Calculated properties

compound, space group, case, theory, remark, surface energy [J/m²]
(111) L12 Fe3Pt surface, Pm-3m, film thickness 4.2 Å, GGA-PBE, doubtful: it includes the strain energy of another functional's geometry, 2.06
(010) ordered Ga0.5Al0.5Sb surface, Cm, film thickness 8.8 Å, LDA, doubtful: it includes the strain energy of another functional's geometry, 0.69
AlN, Fm-3m, "(001) surface, 4.0 Å film", PBEsol+D3, doubtful: it includes the strain energy of another functional's geometry, 1.91
Ge2N2O, Cmc21, "(010) surface, 8.8 Å film", RPBE, doubtful: it includes the strain energy of another functional's geometry, 1.28
(010) ordered NbAs0.5P0.5 surface, Imm2, film thickness 3.4 Å, SevenNet-0 (machine-learned potential), -, 1.59
(110) La2AuZn surface, P4/mmm, film thickness 10.7 Å, GGA-PBE, -, 0.77
(110) VTaC2 surface, P4/mmm, film thickness 6.5 Å, PET-OMAD-S (machine-learned potential), -, 1.48
(100) D022-TiGa3 surface, -, film thickness 3.8 Å, r²SCAN, doubtful: it includes the strain energy of another functional's geometry, 1.56
(110) CuInTe2 surface, I-42d, film thickness 8.7 Å, optB86b-vdW, doubtful: it includes the strain energy of another functional's geometry, 0.45
(11-20) PbCdSSe surface, R3m, film thickness 8.0 Å, SevenNet-0 (machine-learned potential), -, 0.08
(010) TaWSi4 surface, Cmmm, film thickness 12.0 Å, r²SCAN, -, 2.30
(110) rock-salt BaS surface, Fm-3m, film thickness 13.7 Å, PBE+D3(BJ), doubtful: it includes the strain energy of another functional's geometry, 0.85
(010) ordered In0.5Al0.5BSb2 surface, Cm, film thickness 8.1 Å, PET-OMat-S (machine-learned potential), -, 0.31
TlPbI3, Cmcm, "(110) surface, 8.7 Å film", r²SCAN, -, 0.16
ZnGeN2, R3m, "(11-20) surface, 6.4 Å film", r²SCAN, -, 1.33
(001) wolframite-type InTaO4 surface, -, film thickness 5.2 Å, MACE-MPA-0+D3(BJ) (machine-learned potential), -, 1.38
(100) ordered Hf0.5Ti0.5GaAs surface, C2, film thickness 8.9 Å, r²SCAN, -, 1.22
AgFeAs, P4/nmm, "(001) surface, 18.3 Å film", GGA-PBE, doubtful, 0.68
(010) In2Al2N3P surface, Cm, film thickness 3.5 Å, MACE-MPA-0+D3(BJ) (machine-learned potential), -, 1.20
(001) ordered Sn0.5Si0.5O2 surface, P-421m, film thickness 11.9 Å, PW91, doubtful: it includes the strain energy of another functional's geometry, 2.27
(110) D03 Mg3La surface, -, film thickness 10.5 Å, GGA-PBEsol, -, 0.92
(001) Zr2Ag surface, I4/mmm, film thickness 18.2 Å, GGA-PBE, -, 2.30
(100) PtNiGe2 surface, Pmn21, film thickness 7.1 Å, GGA-PBEsol, doubtful: it includes the strain energy of another functional's geometry, 1.53
w-BN, P63mc, "(11-20) surface, 3.8 Å film", GGA-PBEsol, -, 2.85